Crystal	Space group	Case	Theory	Remark	Result	experiment
zinc gallium telluride	P-42m	-	r2SCAN	-	density ρ 5.547 g cm⁻³; mean nearest-neighbour distance 2.650 angstrom; a-axis length 5.943 angstrom; c-axis lattice parameter 6.061 angstrom; avg. NN distance at the Ga site (4 neighbors) 2.650 angstrom	ZnGa2Te4 (defect chalcopyrite, I-4): density 5.67 g/cm³ (structure type marked uncertain)
6H-SiC	P63mc	at 7.5 GPa	PBEsol+D3(BJ)	-	calculated E_gap 1.95 eV	SiC (6H, P63mc) at ambient pressure: band gap 3.0 eV (300 K)
vanadium monoselenide	P6₃/mmc	-2.4% biaxial strain in the (0001) plane	r2SCAN	not the ground state	a-axis length 3.698 angstrom; c-axis lattice parameter 6.321 angstrom; density ρ 5.763 g cm⁻³; mean nearest-neighbour distance 2.656 angstrom; minimum distance from V to its nearest neighbors 2.656 angstrom; largest V–ligand distance in the first coordination shell 3.160 angstrom	unstrained VSe (NiAs type, P63/mmc): a = 3.58, c = 5.977 Å
scandium tantalate	I-4m2	-0.75% uniaxial strain along [001]	r2SCAN	without LO-TO splitting	highest Γ-point phonon frequency 689 cm⁻¹	-
Sc2GaC	P63/mmc	-	HSEsol	-	calculated E_gap 0.00 eV	-
titanium zirconium tin carbide (TiZrSnC)	P6₃mc	-	HSE06	-	E_f -0.86 eV/atom	-
CaMn₂NAs	Cmcm	-	mBEEF	not the ground state; doubtful: it includes the strain energy of another functional's geometry	E_f -0.56 eV/atom	-
PbYAgS₂Se	Cmcm	on the lattice of BaYAgS2Se	r2SCAN	-	lowest q = 0 optical phonon frequency ν_opt (minus sign if imaginary) -60.27 cm⁻¹	-
intermetallic BaCa	P6₃/mmc	-	WC	-	E_f 0.04 eV/atom	-
mercury lead chloride (HgPb₂Cl₄)	C2/m	-	PET-OMAD-S (machine-learned potential)	-	E_f -0.93 eV/atom	-
sodium manganese hydride (Na₃MnH₆)	R-3	-1.2% biaxial strain in the (11-20) plane	HSEsol	without LO-TO splitting	highest Γ-point phonon frequency 1812 cm⁻¹	-
Lu4Se5S	Pm	-	PET-MAD-S 1.6 (machine-learned potential)	without LO-TO splitting	highest Γ-point phonon frequency 281 cm⁻¹	-